Task: estimate the HSE06 on r²SCAN geometries result for an O atom (bonded to 1 In, 1 Ga and 1 Zn at 1.81 to 2.05 Å) in low-density a-InGaZnO₄ (ρ = 4.75 g/cm³) (pristine structure from quench run 8) (remark: such values missed their lab check; a learned potential made the glass).
Answer: quadrupole coupling C_Q of ¹⁷O 6.20 MHz